With MACE-MPA-0 (machine-learned potential), we obtain for Ca2Ir2GaGe (P4mm, #99) an elastic constant C44 of 28.49 GPa, a Poisson's ratio (Hill average) of 0.265, a longitudinal speed of sound in a polycrystal of 3.761 km/s, a transverse speed of sound in a polycrystal of 2.126 km/s and an elastic Debye temperature of 254.7 K.